DFT results

(10-10) MgYPd4Sn2 surface in R-3m, 4.0 Å thick film | DFT-HSE06 | vacuum work function 3.46 eV
ZrTiGe2O8 in Cmm2, Sb_{Ge} defect (site 1 of 2), substituted fraction x = 1/4 | DFT-PBEsol | cell length a 6.477 Å | cell length b 6.535 Å | c lattice constant 6.142 Å | per-atom volume change ΔV/V0 3.403 %
Ti2AgCu3 in P3m1 | DFT-r2SCAN | cell length a 2.726 Å | c lattice constant 13.34 Å | crystallographic density Dx 7.624 g/cm^3 | average nearest-neighbor distance ⟨dNN⟩ 2.652 Å | minimum distance between any two atoms 2.518 Å
(1 1 0) CsAuC2 surface in P4/mmm, 16.7 Å thick film | optB88-vdW | electron affinity (EA) 2.98 eV